Calculated properties

Sn3GeO8 (space group P2, no. 3) / LAK / enthalpy of formation -1.96 eV per atom
AlInN2 (space group P-4m2, no. 115) / PBE / V/N 13.1 Å3/atom
Al3B5N8 (space group Pmm2), at 3 GPa / rev-vdW-DF2 / V/N 9.7 Å3/atom
AlCu (space group R-3m) / PBEsol (remark: without LO-TO splitting) / highest phonon wavenumber at q = 0 (without LO–TO splitting) 308 cm⁻¹
GeSi4C5 (space group R3m, no. 160) / GFN1-xTB (tight binding) / B_0 197 GPa
NbReS2Se2 (space group P3m1, no. 156) / PBE+D3(BJ) / V/N 18.8 Å3/atom
InAl4P5 (space group R3m, no. 160) / PET-OMAD-S (machine-learned potential) / V/N 21.4 Å3/atom
NiBr2, sheet / HSE06 / calculated electronic band gap 3.26 eV